DFT results

β-Si₃N₄(0001) with NH₂ at 6.0 × 10¹⁴ cm⁻² and NH at 6.0 × 10¹⁴ cm⁻², reaction Ga-N-H* + AlCl3 → Ga-N-AlCl2* + HCl (next cycle's ligand exchange; following N-H* + GaMe3 → N-GaMe2* + CH4 and then N-GaMe2* + NH3 → N-GaMe(NH2)* + CH4 and then N-GaMe(NH2)* + NH3 → N-Ga(NH2)2* + CH4; the grafted Ga is bonded to one N and one NH2 of the surface), 1.50 nm² surface cell
functional: r2SCAN+rVV10
remark: not checked against measurements
adsorption energy before reaction (negative if bound): -2.86 eV
reaction energy (from the separated reactants to the separated products, at the best site found): -0.99 eV

non-crystalline In–Ga–Zn oxide with [In]:[Ga]:[Zn] = 2:1:3, O atom (bonded to 1 In, 1 Ga and 1 Zn at 1.82 to 2.10 Å), non-defective cell, melt-quench realization 7
functional: r2SCAN
remark: such values missed their lab check; a learned potential made the glass
quadrupole coupling C_Q of ¹⁷O: 4.97 MHz
field-gradient asymmetry η: 0.72

Al(CH₃)/η2-CuAl(001) (Al/Cu-terminated, b < c < a setting), 1.23 nm² surface supercell
functional: optB88-vdW//rev-vdW-DF2
remark: not checked against measurements; lies above a mixture of thinner and denser layers in rev-vdW-DF2
mean formation energy per adsorbate (4.1 per nm², against Al(s), CH4(g) and H2(g)): -0.08 eV

A-lanthanum oxide, Sr–Al defect pair (SrLa–AlLa), charge -1, C1 but nearly Cs symmetry, atom: the defect's Al, with 4 O as neighbours
functional: r2SCAN
single-atom (Einstein) wavenumber (stiffest axis, with all other atoms held): 509 cm-1
single-atom (Einstein) wavenumber (middle axis, with all other atoms held): 497 cm-1
single-atom (Einstein) wavenumber (softest axis, with all other atoms held): 459 cm-1

wurtzite zinc oxide, vacancy–Si defect pair (VZn–SiZn), charge 0, C1 symmetry, atom: the defect's Si, with 4 O as neighbours
functional: r2SCAN
remark: further local modes may be missing
on-site force constant (stiffest axis, with all other atoms held): 46.4 eV/Å²
on-site force constant (middle axis, with all other atoms held): 37.6 eV/Å²
on-site force constant (softest axis, with all other atoms held): 35.9 eV/Å²

GaP (001) 2x2 with H surface termination, reaction GaCl3(g) + H* → GaCl2* + HCl(g) (exchange with a surface group; the molecule's Cl atom bonds to the surface group's H atom, and the rest of the molecule stays on the surface) at a surface P atom, every dimer carrying one H, 1.18 nm² lateral cell
functional: HSE06-D3(BJ)//r2SCAN+rVV10
remark: its k-points omit Γ, so the gap may be too wide
theoretical gap of the thin slab with its surface states (before the step): 2.46 eV
highest occupied level of the slab (before the step, relative to vacuum): -5.36 eV
lowest unoccupied level of the slab (before the step, relative to vacuum): -2.90 eV
theoretical gap of the thin slab with its surface states (after the step, with any gaseous product gone): 2.42 eV
highest occupied level of the slab (after the step, with any gaseous product gone, relative to vacuum): -5.75 eV
lowest unoccupied level of the slab (after the step, with any gaseous product gone, relative to vacuum): -3.33 eV

monoclinic ZrO2 (space group P21/c), C on O's site next to interstitial H, charge +3, on the O site with 3 Zr at 2.05 to 2.16 Å, atom: Zr with 6 O at 2.09 to 2.17 Å and 1 C at 2.24 Å, 2.2 Å from the defect
functional: r2SCAN
Bader charge of Zr (ground state): 2.53 e
change in the Bader charge of Zr (from the perfect crystal): -0.13 e

free-standing graphene with a trivacancy, sheet modelled with 69 atoms under periodic boundary conditions
functional: rev-vdW-DF2 on r2SCAN+rVV10 geometries
net spin moment: 1 μB

short-circuited Mo(110)/wurtzite Al₀.₆₇Sc₀.₃₃N(0001)/Mo(110) capacitor, 8 cation planes thick, ordered alloy with zigzag chains of the rarer cation, bcc Mo strained to fit the film, single domain, with 1/3 O added for each outermost cation at its top interface
functional: PBEsol on r2SCAN+rVV10 geometries
remark: not checked against measurements; an interface reacted; such voltages were far off in lab checks, mostly with the wrong sign
built-in voltage (top electron barrier minus bottom, at zero displacement field): 0.12 V

cubic SrTiO3 (Pm-3m) with Ta on 3.7% of the Ti sites (6.2×10²⁰ cm⁻³), periodic array of neutral dopants, at the undoped r2SCAN lattice, no spin-orbit coupling
functional: r2SCAN
remark: not checked against measurements; forms that distort the whole host were lower
shift on doping of the lowest level into which the valence band edge splits: -0.148 eV
spectral weight of the lowest level into which the valence band edge splits: 10 %
shift on doping of the second-lowest level into which the valence band edge splits: -0.034 eV
spectral weight of the second-lowest level into which the valence band edge splits: 89 %

pristine α-Al₂O₃(0001), band of the symmetric C-H stretch of CH3 bonded to N (2 modes per cell) at the reacting site after the step SiMe2(NMe2)2 → SiMe2(NMe2)* + NMe2*, 1.4 nm² supercell
functional: PBEsol
remark: not checked against measurements; other bonds also changed, which the equation doesn't show; the product may have lower forms
infrared intensity (per cell, field normal to the surface): 19 km/mol

aluminum antimonide (AlSb) (space group #216), (100) face, slab thickness 18.5 Å, surface cell 1×1, ions relaxed, plane spacing d = 1.54 Å at the cut, as-cut terminations Al and Sb, Al side, Al atom at depth 0.04 Å (outermost atom at 0)
functional: r2SCAN
remark: the clean faces are a reconstruction, which may need heat to form; may depend on the slab's thickness
outward displacement from the bulk site: -1.36 Å
lateral displacement from the bulk site: 1.74 Å
Bader charge: 0.69 e
shortest Al-Al distance: 2.805 Å